First-principles data

monoclinic HfO2 in P2_1/c, No. 14, substitutional Nb on the Hf site (Nb_{Hf}), charge -1, spin 1, about C1 symmetry, nucleus: Hf with 7 O at 2.04 to 2.27 Å, 3.41 Å from the atom with the most spin, mean of 2 alike
functional: HSE
remark: hardly checked against measurements for such a metal; the isotropic part lacks core polarization
¹⁷⁷Hf HFC principal value Aii (lowest in magnitude): 5.37 MHz
principal component of A(¹⁷⁷Hf) with the second-largest magnitude: 5.74 MHz
principal component of A(¹⁷⁷Hf) with the largest absolute value: 5.87 MHz